Calculated properties

[the Wannier-Mott model (on r²SCAN's masses and permittivity)] CuNaTe (P4/nmm): Wannier-Mott exciton radius = 39.3 Å, Wannier–Mott exciton Rydberg energy Ry* = 0.025 eV
[r²SCAN, of the electrons alone, at long wavelengths] MgK3F5 (P4/mmm): n = 1.396, optical anisotropy Δn = 0.000
[r²SCAN+rVV10] PtK2H4 (I4/mmm), ISPIN = 1: E_f = -0.5 eV/atom
[DFT (r2SCAN)] CeLa2O4Se (P4/mmm): volume per atom = 18 Å³ per atom
[self-consistent phonons (a learned potential corrected by r²SCAN, on DFT's structure as the potential relaxed it when warm)] GeSi2 (Cmc21), temperature: 300: lowest static phonon frequency in the supercell at 300 K (SCPH, r2SCAN-corrected potential) = 43 cm^-1, SCPH static frequency of the lowest cell-doubling phonon at 300 K with an r2SCAN-corrected MLIP = 70 cm^-1, static frequency of the lowest-lying zone-centre optic mode at 300 K by SCPH with an interatomic potential corrected to the r2SCAN level = 83 cm^-1, σ^A (300 K, SCPH, r²SCAN-corrected ML potential) = 0.16, V(300 K) from SCPH with an ML potential corrected to r²SCAN = 21.03 Å³ per atom, F_vib(300 K, SCPH, r2SCAN-corrected MLIP) = 20.7 meV per atom
[at 0 K, the Pockels tensor] lithium boronitride (P42/mnm): largest clamped electro-optic coefficient = 0.00 pm/V, constant-strain n³r normalised by the permittivity along the field for the most favourable direction = 0.00 pm/V, maximum n³r (clamped) = 0.00 pm/V
[DFT (r2SCAN)] ScTlTe3 (P21/c): mass per unit volume = 5.98 g/cc, energy above the convex hull of competing phases = 73 meV per atom, E_coh = 3.38 eV/atom
[DFT (r2SCAN)] ThZrCN4 (Pm): volume per atom = 17 Å³ per atom
[DFT (r2SCAN)] LaCs3OBr4 (Cmmm): E_f = -2.4 eV/atom
[r²SCANh] AlNaTe2 (I4/mcm): theoretical smallest valence-to-conduction band separation at the same k-point = 2.29 eV, mass per unit volume = 4.32 g/cc
[DFT (r2SCAN)] CsAsO2 (Pbcm): theoretical VBM–CBM gap = 4.3 eV
[DFT (r2SCAN)] sodium metaplumbate (C2/m): mass per unit volume = 6.41 g/cc, energy above the convex hull of competing phases = -109 meV per atom, E_coh = 3.74 eV/atom
[hybrid DFT (HSE06)] SnSr2Se4 (Ama2): theoretical VBM–CBM gap = 2.9 eV
[DFT (r2SCAN)] ScBi2O4I (P4/mmm): E_f = -2.0 eV/atom
[r²SCAN+D4, averaged at 300 K] BiCdO2Br (Cmcm): average hole effective mass = 1.52 mₑ
[DFT (PBE)] ordered SnTe0.5S0.5 (Pmn21): total magnetic moment per atom = 0.0 μ_B/atom